Calculated properties

crystal; theory; remark; result
interface between Pb(111) and Ta-terminated TaN(0001) (ε-TaN structure); r2SCAN+rVV10; -; "work of separation (WoS) 3.05 J/m^2; interfacial work of adhesion (bounded above by 2γ of the metal) 0.93 J/m^2; Young contact angle θY 0 degrees; interface spacing 2.24 Å"
crystalline Ta₃HfC₄ gate on amorphous Al₂O₃, interfacial oxygen 7 nm⁻²; DFT (r2SCAN); "a learned potential made the glass; this method failed its lab check"; EWF 4.228 eV
MgPdF₆(11-20) [R-3] with a RbLuSe₂(10-14) [R-3m] overlayer; r2SCAN+rVV10; -; "work of interfacial separation 2.00 J/m^2; d_min (film–substrate) 2.01 Å; interface dipole potential -3.16 eV"
KAgO(110) [I4/mmm] on an AlInN₂(110) [Pmc2₁] [wurtzite (10-10)] substrate; r2SCAN+rVV10 with HSE06 band edges; -; "VBO (film relative to the substrate) -1.19 eV; CBO (film relative to the substrate) -0.74 eV"
C2/m As2Te3(001) on Pnma Sb2S3(100); r2SCAN+rVV10; -; "work of interfacial separation 0.26 J/m^2; d_min (film–substrate) 3.12 Å; interface dipole potential -0.01 eV"
β-Al1.25In0.25Ga0.5O3/β-Al0.5In0.25Ga1.25O3 on β-Al1.25In0.25Ga0.5O3(010); a dielectric-dependent hybrid+SOC; this method failed a lab check: barrier for holes; VBO (first layer relative to the second layer) -0.272 eV
GaN(0001) with a NbO overlayer; r2SCAN with HSE06 band edges; this method failed its lab check; "Schottky barrier to the conduction band -0.34 eV; Schottky barrier to the valence band 3.50 eV"
Au(111) on Ni2Si(101) (Co2Si structure); r2SCAN+rVV10; -; "work of separation (WoS) 2.76 J/m^2; interfacial work of adhesion (bounded above by 2γ of the metal) 2.45 J/m^2; Young contact angle θY 0 degrees; interface spacing 1.81 Å"
As₂Se₃(010) [P2₁/c] on a K₂Pt(110) [Fm-3m] substrate; r2SCAN+rVV10 with HSE06 band edges; -; "VBO (film relative to the substrate) 0.32 eV; CBO (film relative to the substrate) 0.46 eV"
ScNbO₄(010) [P2/c] with a Lu₂Ti₂O₇(100) [Fd-3m] overlayer; r2SCAN+rVV10; -; "work of interfacial separation 1.54 J/m^2; d_min (film–substrate) 2.06 Å; interface dipole potential 0.27 eV"
Cmcm SrSn(111) on Pm-3m SrTiO3(110); r2SCAN+rVV10 with HSE06 band edges; this method failed a lab check: a barrier's change between two metals on one substrate; "Schottky barrier to the conduction band 0.09 eV; Schottky barrier to the valence band 3.25 eV"
CuAlTe₂(110) [I-42d] with an AlF₃(10-14) [R-3c] overlayer; r2SCAN+rVV10; -; "work of interfacial separation 0.65 J/m^2; d_min (film–substrate) 1.83 Å; interface dipole potential 1.58 eV"
CdGeAs₂(101) [I-42d] on an AgGaSe₂(101) [I-42d] substrate, coincidence cell 2; r2SCAN+rVV10 with dielectric-dependent hybrid r2SCAN band edges; this method missed its lab check; "VBO (film relative to the substrate) 0.49 eV; CBO (film relative to the substrate) -0.66 eV"
P6/mmm YGa2(0001) on P21/m V2O5(001); r2SCAN+rVV10; -; "d_min (film–substrate) 2.19 Å; interface dipole potential -3.37 eV"
MgTe₂(110) [Pa-3] with a Bi(01-12) [R-3m] overlayer; r2SCAN+rVV10; -; "d_min (film–substrate) 2.90 Å; interface dipole potential -0.67 eV"
interface between Ag(111) and TiSi₂(010) (C49 structure); r2SCAN+rVV10; -; "work of separation (WoS) 2.29 J/m^2; interfacial work of adhesion (bounded above by 2γ of the metal) 2.29 J/m^2; Young contact angle θY 32 degrees; interface spacing 2.10 Å"